Computed values

DFT (PBE) run on Ir-Ni-Cu compound IrNi2Cu3 [P3m1] finished: D(E) averaged from about 0.4 eV below to about 0.4 eV above EF = 0.997 states/eV per atom, spin polarisation of the electronic states near the Fermi level = -23.60 %, highest spin moment of any atom = 0.605 μ_B
r2SCAN meta-GGA run on titanium chromium nitride TiCrN2 [P4/mmm], SL with (m, n) = (1, 1) finished: D(E) averaged from about 0.4 eV below to about 0.4 eV above EF = 0.304 states/eV per atom, spin polarisation of the electronic states near the Fermi level = -16.92 %, highest spin moment of any atom = 2.674 μ_B
r2SCAN meta-GGA run on manganese iron nickel germanide MnFeNi2Ge2 [P-6m2], SL with (m, n) = (2, 2) finished: D(E) averaged from about 0.4 eV below to about 0.4 eV above EF = 0.611 states/eV per atom, spin polarisation of the electronic states near the Fermi level = -47.18 %, highest spin moment of any atom = 3.606 μ_B
r2SCAN meta-GGA run on ordered RhSi0.5Ge0.5 [Pmc21], SL with (m, n) = (3, 3) finished: D(E) averaged from about 0.4 eV below to about 0.4 eV above EF = 0.348 states/eV per atom
DFT-LDA run on In2Ga2Sb3P [P-42m], SL with (m, n) = (2, 2) finished: D(E) averaged from about 0.4 eV below to about 0.4 eV above EF = 0.056 states/eV per atom
LAK run on HfN [P63/mmc] finished: D(E) averaged from about 0.4 eV below to about 0.4 eV above EF = 0.243 states/eV per atom
DFT (PBE) run on Cu-Pt compound CuPt [P4/mmm], SL with (m, n) = (1, 1) (remark: doubtful) finished: D(E) averaged from about 0.4 eV below to about 0.4 eV above EF = 0.855 states/eV per atom
WC run on PdPtGeSi [Pm], SL with (m, n) = (1, 1) finished: D(E) averaged from about 0.4 eV below to about 0.4 eV above EF = 0.272 states/eV per atom
DFT (PBE) run on W-Mo compound WMo2 [Fmmm] finished: D(E) averaged from about 0.4 eV below to about 0.4 eV above EF = 0.594 states/eV per atom
PBEsol+SOC run on HfZrN2 [C2/m] finished: D(E) averaged from about 0.4 eV below to about 0.4 eV above EF = 0.305 states/eV per atom
DFT (PBEsol) run on Ta-Mo compound TaMo [P4/mmm], SL with (m, n) = (3, 3) finished: D(E) averaged from about 0.4 eV below to about 0.4 eV above EF = 0.652 states/eV per atom, Drude ħω_p (rms average over x, y and z) = 6.878 eV, ħω_p,ab = 7.351 eV, intraband plasma frequency ωp (E ∥ c) = 5.817 eV, orientation-averaged ρλ product = 7.765 10⁻¹⁶ Ω m², ρλ perpendicular to the c-axis = 6.804 10⁻¹⁶ Ω m²
AM05 run on CoNiSi2Ge2 [P4/mmm], SL with (m, n) = (2, 2) finished: D(E) averaged from about 0.4 eV below to about 0.4 eV above EF = 0.311 states/eV per atom